{"compound": "Mg2ZnO3", "space_group": "Cmmm", "system": "neutral vacancy on the O sublattice (V(O)) (site 2 of 4), pure-element reservoirs, 48-atom supercell", "method": "HSE", "remark": "doubtful: it includes the strain energy of another functional's geometry", "energy of formation [eV]": 5.87}
{"compound": "TiCu3O4", "space_group": "P2/m", "method": "r2SCAN+D3(BJ)", "largest local magnetic moment (spin contribution) [μ_B]": 0.641}
{"compound": "Y3Ru2Al9", "space_group": "Immm", "system": "neutral vacancy on the Al sublattice (V(Al)) (10-fold site), calculated in a cell of 42 atoms", "method": "BEEF-vdW", "D(E) averaged from about 0.4 eV below to about 0.4 eV above E_F [states/eV per atom]": 0.484}
{"compound": "Sc2N", "space_group": "P63mc", "method": "PET-OMAD-S (machine-learned potential)", "lowest ω_opt(Γ) (< 0 if imaginary) [cm-1]": -41.07}
{"compound": "TaAlB(100) slab", "space_group": "Cmcm", "system": "slab thickness = 6.6 Å", "method": "HSE", "vacuum work function [eV]": 4.56}
{"compound": "Mg4Rh3Cu(100) slab", "space_group": "I4/mmm", "system": "slab thickness = 6.6 Å", "method": "HISS", "calculated energy gap [eV]": 0.00}
{"compound": "RuAgCu2(11-20) slab", "space_group": "P3m1", "system": "slab thickness = 8.0 Å", "method": "PET-OMat-S (machine-learned potential)", "surface energy σ [J m⁻²]": 1.39}
{"compound": "Zr6AlTe2", "space_group": "P31m", "system": "neutral interstitial Al (Al(i)), calculated in a cell of 27 atoms", "method": "GGA-PBEsol", "D(E) averaged from about 0.4 eV below to about 0.4 eV above E_F [states/eV per atom]": 0.700}
{"compound": "Mg3Ag3Zn2(010) slab", "space_group": "Immm", "system": "slab thickness = 11.2 Å", "method": "HSE", "remark": "doubtful: it includes the strain energy of another functional's geometry", "surface energy σ [J m⁻²]": 0.82}
{"compound": "ordered Sn0.25Ge0.75O2", "space_group": "C2", "system": "substitutional Ga on the Ge site (Ga(Ge)) (site 2 of 2), 1 of 6 replaced", "method": "GGA-PBEsol", "a [angstrom]": 7.119, "lattice parameter b [angstrom]": 7.089, "length of lattice vector c [angstrom]": 7.484, "mean distance between the dopant and its 4 nearest neighbours [angstrom]": 1.833, "ΔV_atom/V_atom [%]": 2.455}
{"compound": "HfNbNiSi2", "space_group": "C2/m", "system": "neutral vacancy on the Hf sublattice (V(Hf)), calculated in a cell of 30 atoms", "method": "OFR2", "D(E) averaged from about 0.4 eV below to about 0.4 eV above E_F [states/eV per atom]": 0.503}
{"compound": "Ni5AsTe2", "system": "substitutional Bi on the As site (Bi(As)) in a sheet, 1 of 4 replaced", "method": "r²SCAN", "remark": "doubtful: the cells may differ in a second way, such as a distortion that only some of them made, so their differences needn't come from the stated change", "a [angstrom]": 3.949, "geometric thickness (center to center of the outermost atoms) [angstrom]": 6.006, "mean distance between the dopant and its 12 nearest neighbours [angstrom]": 2.742}